First-principles data

## rutile TiO2 with 2 In for Ti and 2 Cl for O in 8 formula units, lowest arrangement found, stress-free, space group Imma
r2SCAN+rVV10 results
remark: not checked against measurements
fraction of Cl character at the top of the valence band: 0.48
fraction of O character at the top of the valence band: 0.48
Ti character of the CBM: 0.73
In character of the CBM: 0.19
O character of the CBM: 0.08